Computed values

beta-silicon nitride, Ta at an interstitial site, charge -2, spin 1/2, about C1 symmetry, nucleus: Si with 4 N at 1.71 to 1.75 Å, 3.46 Å from the atom with the most spin, mean of 2 alike
functional: DD-PBE0 on HSE06 geometries
remark: a lower, rearranged state exists
net spin on the atom (in its Voronoi cell): 0.003 electrons

5-atom Ta nucleus on a Cu(100) substrate, most stable three-dimensional or standing geometry
functional: r2SCAN+rVV10
shortest Ta-Ta distance within the cluster: 2.54 Å
shortest distance to a surface Cu atom: 2.57 Å
net Bader charge on the cluster: 1.65 e
net Hirshfeld spin moment on the cluster: 0.0 μB
adhesion energy against the free cluster frozen in this shape (positive if bound): 11.61 eV

intermediate of the gas-phase reaction Si(OCH3)3(CH2CH2CH3) + cyclo[OSiH2OSiH2OSiH2] → Si(OCH3)2(CH2CH2CH3)(OSiH2OSiH2OSiH2OCH3), singlet, with both the old and the new bonds; second reactant: a molecular model of a siloxane ring of three Si; surface modeled: silica
functional: ωB97X-D3(BJ)
Si-O distance (shorter bond that the reaction breaks): 1.77 Å
Si-O Mayer bond order (shorter bond that the reaction breaks): 0.74
Si-O distance (longer bond that the reaction breaks): 1.78 Å
Si-O Mayer bond order (longer bond that the reaction breaks): 0.79
Si-O distance (shorter bond that the reaction forms): 1.77 Å
Si-O Mayer bond order (shorter bond that the reaction forms): 0.76

Al<sub>2</sub>O<sub>3</sub>(0001) (α phase, clean surface), C atom (in CF; bonded to F, and to O and Al of the surface) of reacted CF2 (split into CF (on Al and O) and F (on Al)), adsorbate coverage of 0.73 per nm²
functional: HSE06 ΔSCF on r2SCAN+rVV10 geometries
remark: its lab check passed, but had no case like this; other products may be lower; less sure, as electrons probably drifted into a level that the hole pulls down
core-level C 1s binding energy (from the vacuum level of the adsorbate-free surface, calibrated to one measured line): 294.31 eV